CsTiCl4 (P4/mmm, no. 123) by r2SCAN linear response => energy width of the spin-wave dispersion from a linear-response (LR) calculation 71 meV, linear-response Curie–Weiss temperature ΘCW -134 K, linear-response magnon speed 37.2 km/s
PbBiFeSe4 (Imm2) by r2SCAN linear response => energy width of the spin-wave dispersion from a linear-response (LR) calculation 129 meV, linear-response Curie–Weiss temperature ΘCW -1004 K, linear-response magnon speed 58.4 km/s